Simulation summary

| Formula | Symmetry | Theory | Result |
|---|---|---|---|
| Ba2CrUS6 | C2/m | r²SCAN | average Bader charge of Ba 1.54 e; average Bader charge of Cr 1.45 e; average Bader charge of U 2.12 e; average Bader charge of S -1.11 e |
| CsV3O6(TeO3)2 | P63 | r²SCAN | average Bader charge of Cs 0.92 e; average Bader charge of V 2.32 e; average Bader charge of Te 2.44 e; average Bader charge of O -1.06 e |
| Rh2Pt6Sn | P4_2/mnm, tetragonal | r²SCAN | average Bader charge of Rh 0.07 e; average Bader charge of Pt -0.23 e; average Bader charge of Sn 1.23 e |
| BaIrInGe | P4/nmm, tetragonal | r²SCAN | average Bader charge of Ba 1.25 e; average Bader charge of Ir -0.79 e; average Bader charge of In -0.39 e; average Bader charge of Ge -0.07 e |
| BaNiF5 | Immm, orthorhombic | r2SCAN+U | average Bader charge of Ba 1.77 e; average Bader charge of Ni 1.71 e; average Bader charge of F -0.69 e |
| MgFe6Ge6 | P6/mmm | r²SCAN | average Bader charge of Mg 1.66 e; average Bader charge of Fe 0.14 e; average Bader charge of Ge -0.41 e |
| Tl2Mg2Mo3O12 | P213 | r²SCAN | average Bader charge of Tl 0.84 e; average Bader charge of Mg 1.78 e; average Bader charge of Mo 2.72 e; average Bader charge of O -1.12 e |
| Au4Sn2BiSb | I4/mmm | r²SCAN | average Bader charge of Au -0.67 e; average Bader charge of Sn 0.75 e; average Bader charge of Bi 0.65 e; average Bader charge of Sb 0.54 e |
| Y3RuO7 | C222_1, orthorhombic | r²SCAN | average Bader charge of Y 2.25 e; average Bader charge of Ru 2.18 e; average Bader charge of O -1.28 e |
| Ho2Ru3Ge5 | Ibam, orthorhombic | r²SCAN | average Bader charge of Ho 1.65 e; average Bader charge of Ru -0.75 e; average Bader charge of Ge -0.21 e |
| YPt2Au | I4/mmm | r²SCAN | average Bader charge of Y 1.81 e; average Bader charge of Pt -0.69 e; average Bader charge of Au -0.44 e |
| Cu2InTe3 | Imm2, orthorhombic | r2SCAN+rVV10 | average Bader charge of Cu 0.22 e; average Bader charge of In 0.77 e; average Bader charge of Te -0.40 e |
| NbNiCuZn | P4mm, tetragonal | r²SCAN | average Bader charge of Nb 0.78 e; average Bader charge of Ni -0.53 e; average Bader charge of Cu -0.41 e; average Bader charge of Zn 0.16 e |
| Ta5Nb4W | P4/mmm | r²SCAN | average Bader charge of Ta 0.07 e; average Bader charge of Nb 0.11 e; average Bader charge of W -0.79 e |
| Au2S | Cmcm | r²SCAN | average Bader charge of Au 0.17 e; average Bader charge of S -0.34 e |
| La4SnSb2Te | I-4m2, tetragonal | r2SCAN+rVV10 | average Bader charge of La 1.55 e; average Bader charge of Sn -1.63 e; average Bader charge of Sb -1.62 e; average Bader charge of Te -1.34 e |
| Ti3Cu4Ga2 | C2/m, monoclinic | r²SCAN | average Bader charge of Ti 1.23 e; average Bader charge of Cu -0.66 e; average Bader charge of Ga -0.52 e |
| Pt2CuAu8 | C2/m, monoclinic | r²SCAN | average Bader charge of Pt -0.09 e; average Bader charge of Cu 0.45 e; average Bader charge of Au -0.03 e |
| BaSrZrSnO6 | F-43m | r²SCAN | average Bader charge of Ba 1.58 e; average Bader charge of Sr 1.65 e; average Bader charge of Zr 2.65 e; average Bader charge of Sn 2.58 e; average Bader charge of O -1.41 e |
| RaPaO2N | P4/mmm | r²SCAN | average Bader charge of Ra 1.58 e; average Bader charge of Pa 2.74 e; average Bader charge of O -1.35 e; average Bader charge of N -1.62 e |
| Ti2Cr2C3 | C2/m, monoclinic | r²SCAN | average Bader charge of Ti 1.65 e; average Bader charge of Cr 0.98 e; average Bader charge of C -1.75 e |
| Mn4InC2As | P-6m2, hexagonal | r²SCAN | average Bader charge of Mn 0.90 e; average Bader charge of In -0.17 e; average Bader charge of C -1.40 e; average Bader charge of As -0.64 e |
| Mg2Sn3O8 | C2/m | r²SCAN | average Bader charge of Mg 1.77 e; average Bader charge of Sn 2.53 e; average Bader charge of O -1.39 e |
| MnSiTe3 | R-3, rhombohedral | r2SCAN+rVV10 | average Bader charge of Mn 0.96 e; average Bader charge of Si 0.67 e; average Bader charge of Te -0.54 e |